| Crystal | Case | Theory | Quadrupolar splitting in the ¹⁹⁷Au Mössbauer spectrum [mm/s] |
|---|---|---|---|
| γ-Au₅Zn₈ | element: Au | DFT-r2SCAN | 1.78 |